Simulation summary

crystal & space group & case & method & conduction-band effective mass [m_e] \\
\hline
LaSnAlTiO6 & F-43m & -3.6% uniaxial strain along [001] & GGA-PBEsol & 1.29 \\